First-principles data

harmonic transition-state theory on rev-vdW-DF2 predicts that the splitting of adsorbed O$_2$ into 2 adsorbed oxygen atoms on the iridium (111) surface bearing 3.1 acetylacetonate groups per square nanometer (1.61 nm² cell, acac: acetylacetonate) (remark: this method missed its lab check on clean surfaces' barriers; the layer rearranges into a lower form than its reference; an adsorbed state may be short-lived; the layer has a lower arrangement that the search missed; the barrier may be far too high, as the path may not begin at the reactant's lowest pose; counts from the reactant's rearranged layer; the top may be too high, as its layer is in a higher form than the reactant's; the search may have missed a lower arrangement of the layer) has a log₁₀ of the forward rate constant k$_f$ (s⁻¹) at 200 °C of 9.2, a log₁₀ of the forward rate constant k$_f$ (s⁻¹) at 300 °C of 9.9 and a log₁₀ of the forward rate constant k$_f$ (s⁻¹) at 400 °C of 10.4.

optB88-vdW//rev-vdW-DF2 predicts that the reaction CH3CHNC(CH3)NC(CH2)CH3* → CH3C(CH2)NC(CH3)NCCH3* + H* on Ni-terminated δ-Ni2Si(100) (axes b < a < c) (remark: not checked against measurements) has a reaction energy E$_{rxn}$, non-interacting separate adsorbates of 0.66 eV.